Simulation summary

Within DFT-r2SCAN, interstitial H near the a-ZrO2/a-Al2O3 interface (d = 2.7 Å from interface 1 into a-Al2O3, bonding: 1 O (q = +1), 1 Al (q = -1)) (remark: one site in one model; a metastable level in HSE06; the same calculation in HSE06 missed its lab check) is found to have a defect level (0/-1) above E_V of a-ZrO2 of 1.83 eV.